Simulation summary

Pd5Au4 (C2/m)
functional: DFT (r2SCAN)
C46: 1.8 GPa

K3NiF6 (I4/m, tetragonal)
functional: r²SCAN+U
volume: 15.6 Å³ per atom

La2Tc2Cl (P63/mmc)
functional: r²SCAN+rVV10
Tc–Tc nearest-neighbor distance: 2.46 angstrom
d_NN(La–Tc): 2.97 angstrom
d_NN(La–Cl): 3.24 angstrom

Li3PuCl7 (Cm, monoclinic)
functional: r²SCAN+rVV10
saturation magnetic polarisation J_s: 0.18 T